Calculated properties

With r²SCAN+rVV10, we obtain for the reaction Si-H* + Ta(NtBu)(NEt2)3 → Si-Ta(NtBu)(NEt2)2* + HNEt2 (ligand exchange on a hydrogen-ended surface) on Si(100)-(2×1), with one H on each dimer atom (1.18 nm² cell) a Ta–Si interatomic distance for the new bond in the product structure of 2.71 Å.